First-principles data

* aqueous half-reaction [CeF6]²⁻ + e⁻ ⇌ [CeF6]³⁻: ωB97M-V/SMD//B3LYP-D4 with no outer waters and a literature proton hydration energy (remark: this method missed its lab check; the method's mean absolute error on like measurements is 0.49 V) standard reduction potential vs. SHE -0.29 V
* unsupported (1̄01) nanosheet comprising 8 cationic layers of m-HfO₂ (P21/c), surface loading of 3 HF for every 35 Å² of each face: r²SCAN on r²SCAN+rVV10 geometries (remark: not checked against measurements) surface formation energy (mean of both faces, relative to the crystal and free HF at 0 K) -1.05 J/m2, relative energy ΔE taking the bulk m-phase (P21/c) and isolated HF at 0 K as zero -285.4 meV per cation, integral adsorption energy per HF, starting from the uncovered film (negative for exothermic uptake) -1.927 eV
* tantalum disilicide in P6₂22, slip by 1/3[112̄0] on the (0001) plane, interplanar spacing 2.19 Å at the slip plane: RPBE on r²SCAN geometries (remark: not checked against measurements) unstable SFE with out-of-plane relaxation only 1964 mJ/m²
* amorphous 4:2:3 indium-gallium-zinc oxide, Ga atom (neighbours O at 1.89, 1.91, 1.93, 1.98 and 2.08 Å; nearest metal Zn at 2.85 Å; 3.33 Å from the defect) at interstitial H (charge +1; as a hydroxyl; nearest metals Ga at 2.4 Å, Zn at 2.5 Å, In at 2.5 Å, Zn at 2.7 Å and In at 2.7 Å): r²SCAN (remark: such values missed their lab check; a learned potential made the glass) ⁷¹Ga quadrupolar coupling constant C_Q -15.2 MHz, asymmetry parameter η of the electric field gradient tensor 0.62
* gaseous OsOCl4⁺, doublet, cation of: tetrachlorooxoosmium: ωB97X-D3(BJ) Hirshfeld atomic charge of Os 0.71 e, Hirshfeld atomic charge of O -0.02 e, Hirshfeld atomic charge of each Cl 0.08 e, Hirshfeld atomic spin population of osmium 0.63, Hirshfeld atomic spin population of oxygen -0.04, Hirshfeld spin density on each chlorine atom 0.10
* e + NbO₂Br → Br + NbO₂+ + 2e (dissociative ionization, gas phase): B2GP-PLYP-D3(BJ)//ωB97X-D3(BJ) (remark: not checked against measurements) thermodynamic threshold energy at 0 K 11.84 eV
* hydroxyl-covered monoclinic ZrO₂(1̄11) with a bridging OH density of 4.5 × 10¹⁴ cm⁻², Si atom (bonded to N and 3 C; one of 2 alike) of intact adsorbed SiMe3(NHSiMe3), adsorption density 0.75 nm⁻²: PBEsol ΔSCF on r²SCAN+rVV10 geometries (remark: not checked against measurements; a bond of the surface opens) core-level Si 2p3/2 binding-energy shift (relative to Si bonded to N and 3 C in gaseous SiMe3(NHSiMe3)) -0.32 eV
* pristine RuAl (110) facet, surface Al atom (bonded to 6 Ru and 3 Al, and to S of the adsorbate; level with the adsorbate-free surface's top heavy atom) beside reacted H2S (split into S (on Al and Ru) and 2 × H (on Ru)), adsorption density 1.00 nm⁻²: r²SCAN ΔSCF on r²SCAN+rVV10 geometries (remark: its lab check passed, but had no case like this; other products may be lower) binding energy offset of the aluminum 2p3/2 photoemission peak from the substrate's own peak 0.53 eV, initial-state Al 2p3/2 chemical shift referenced to the substrate signal 0.64 eV, core-hole screening contribution to the Al 2p3/2 BE shift relative to the substrate signal -0.11 eV